* Au2 Ir1 Pt1(11-20) (#187), slab thickness = 6.9 Å: LDA surface energy γ 1.85 J m⁻²
* Sn6Ge3PbSi2 (C2), (100) surface, 19.9 Å film: GGA-PBE surface energy γ 0.71 J m⁻²
* zinc-blende AlAs (F-43m), (110) surface, 12.2 Å film: GGA-PBEsol (remark: doubtful: it includes the strain energy of another functional's geometry) surface energy γ 0.80 J m⁻²
* In2S3 (R-3c), (0001) surface, 8.9 Å film: PET-OMAD-S (machine-learned potential) surface energy γ 0.09 J m⁻²
* D023 ZrAl3(100), slab thickness = 10.0 Å: LDA (remark: doubtful: it includes the strain energy of another functional's geometry) surface energy γ 1.96 J m⁻²
* Cs1 F6 Rb1 Sn1(11-20) (#156), slab thickness = 6.2 Å: PET-MAD-S 1.6+D3(BJ) (machine-learned potential) surface energy γ 0.42 J m⁻²
* Al1 In2 Sb3(11-20) (#156), slab thickness = 6.8 Å: PET-OMat-S (machine-learned potential) surface energy γ 0.40 J m⁻²
* ordered W0.6Mo0.4(010) (#69), slab thickness = 6.7 Å: EAM (force field) surface energy γ 2.40 J m⁻²
* rutile MoO2(001) (#136), slab thickness = 6.7 Å: rVV10 (remark: doubtful: it includes the strain energy of another functional's geometry) surface energy γ 1.72 J m⁻²
* beta-Sn3N4 (P63/m), (0001) surface, 5.2 Å film: vdW-DF (remark: doubtful: it includes the strain energy of another functional's geometry) surface energy γ 1.39 J m⁻²
* Si6 Ta1 W2(100) (#12), slab thickness = 4.0 Å: PET-OMat-S (machine-learned potential) surface energy γ 1.98 J m⁻²
* Bi1 Ga2 P1(11-20) (#160), slab thickness = 4.2 Å: GGA-PBE surface energy γ 0.24 J m⁻²
* RhCo (Amm2), (010) surface, 3.7 Å film: MACE-MPA-0 (machine-learned potential) surface energy γ 2.23 J m⁻²
* Ni6 Pt1(100) (#12), slab thickness = 9.9 Å: LDA surface energy γ 2.98 J m⁻²
* Co1 Ge1 Ni1 Si1(100) (#4), slab thickness = 9.0 Å: PET-OMat-S (machine-learned potential) surface energy γ 1.12 J m⁻²
* löllingite (FeAs2), (100) surface plane, slab thickness = 13.1 Å: MACE-MPA-0 (machine-learned potential) surface energy γ 1.81 J m⁻²
* As2 Fe1 K1 Mn1(110) (#67), slab thickness = 9.7 Å: LDA (remark: doubtful: it includes the strain energy of another functional's geometry) surface energy γ 1.27 J m⁻²
* BiSi2TaO8 (I-4m2), (100) surface, 10.3 Å film: MACE-MPA-0 (machine-learned potential) surface energy γ 0.44 J m⁻²
* FeNi4 (C2/m), (100) surface, 10.8 Å film: optB88-vdW (remark: doubtful: it includes the strain energy of another functional's geometry) surface energy γ 2.70 J m⁻²
* MnNiSeTe (P3m1), (11-20) surface, 3.9 Å film: GGA-PBEsol (remark: doubtful: it includes the strain energy of another functional's geometry) surface energy γ 0.39 J m⁻²
* Ta2 Zr1(100) (#139), slab thickness = 6.7 Å: WC (remark: doubtful: it includes the strain energy of another functional's geometry) surface energy γ 2.46 J m⁻²
* L10 NiFe(110) (#123), slab thickness = 8.7 Å: r²SCAN (remark: doubtful: it includes the strain energy of another functional's geometry) surface energy γ 2.54 J m⁻²
* B2NP (R3m), (11-20) surface, 4.4 Å film: GGA-PBEsol (remark: doubtful: it includes the strain energy of another functional's geometry) surface energy γ 1.14 J m⁻²
* ordered MgS0.5Se0.5(11-20) (#156), slab thickness = 8.3 Å: SevenNet-l3i5 (machine-learned potential) surface energy γ 0.49 J m⁻²